DFT results

* RaSr2(O2)3 (C2/m): DFT-HSE06 calculated minimum direct band gap 4.24 eV, calculated band gap with SOC 4.25 eV
* CsHfReN4 (Pna21): DFT-HSE06 calculated minimum direct band gap 3.00 eV
* Cd2HfSiO6 (P21/c): DFT-HSE06 calculated minimum direct band gap 3.90 eV
* pyrochlore neodymium dititanate: DFT-HSE06 (remark: 4f levels left out) calculated minimum direct band gap 4.47 eV, calculated band gap with SOC 4.46 eV
* Zn3AlAsS3 (Pmn21): DFT-HSE06 calculated minimum direct band gap 2.86 eV
* ordered Cd0.5Zn0.5SnO3 (P-1): DFT-HSE06 calculated minimum direct band gap 3.11 eV, calculated band gap with SOC 3.01 eV
* Mg3Sn3O6N2 (R-3m): DFT-HSE06 calculated minimum direct band gap 3.51 eV, calculated band gap with SOC 3.51 eV, volumetric mass density 5.43 g/cm3, ΔE vs. competing phases 88 meV/atom
* CoCrO3 (R3c): DFT-HSE06 calculated minimum direct band gap 2.93 eV
* mercury selenide (P-3m1): DFT-HSE06 calculated minimum direct band gap 0.14 eV, calculated band gap with SOC 0.00 eV [measured: HgSe (F-43m): band gap 0.0 eV (zero-gap material)]
* La3PaO7 (Cmcm): DFT-HSE06 calculated minimum direct band gap 4.59 eV, volumetric mass density 7.05 g/cm3, ΔE vs. competing phases 55 meV/atom
* Na15Mg4Al7Sn4O30 (C2): DFT-HSE06 calculated minimum direct band gap 4.92 eV, calculated band gap with SOC 4.91 eV
* IrAsTe (P213): DFT-HSE06 calculated minimum direct band gap 2.00 eV, calculated band gap with SOC 1.40 eV
* Zn2Al2S5 (P21): DFT-HSE06 calculated minimum direct band gap 4.27 eV
* LiCu3HfS4 (P-43m): DFT-HSE06 calculated minimum direct band gap 3.26 eV, calculated band gap with SOC 3.13 eV
* bismuth vanadate (P3221): DFT-PBEsol calculated minimum direct band gap 2.57 eV
* thallium tungstate (P-1): DFT-r2SCAN calculated minimum direct band gap 2.87 eV